DFT results

[PET-OMat-S (machine-learned potential)] TlI (I4/mmm), neutral Tl monovacancy, 32-atom supercell at +1% equibiaxial strain parallel to (001), I-rich growth conditions: defect formation energy = -0.18 eV